Ta in place of one Al atom 1.1 Å below the Al-terminated Al3Ti(110) surface | rev-vdW-DF2 | height of Ta above the clean surface's top atoms -1.30 Å | displacement of Ta from the lattice site 0.20 Å | distance from Ta to the nearest Ti 2.74 Å | distance from Ta to the nearest Al 2.81 Å | Bader charge of Ta -0.51 e | largest displacement of a host atom 0.12 Å
gaseous RuF3Cl⁻, quartet, anion of: chlorotrifluororuthenium | ωB97X-D3(BJ) | largest F-Ru-F angle 178 degrees
Al$_2$Cu (space group I4/mcm), self-supporting film (orientation (110), thickness 1.41 nm), 13 atomic layers, both faces Al-terminated and cut 1.35 Å above the next Al layer, 300 K, current along [001], by projection on atomic spheres | r2SCAN meta-GGA | share of the ballistic conductance (layer 7 from the top, Cu) 18.1 %
migration of the H atom from a deeper site toward the Al-terminated (110) surface of Al$_3$Ta, 1.4 H atoms/nm², from its most stable site up to 2.15 Å deep to that on the surface | RPBE on rescaled rev-vdW-DF2 geometries (remark: not checked against measurements) | overall barrier (without zero-point energy) 0.28 eV